First-principles data

| formula | space group | system | method | E_vac − E_VBM [eV] |
|---|---|---|---|---|
| Al3NPAs | Imm2 | (010) slab, thickness t = 7.4 Å | LAK | 5.0 |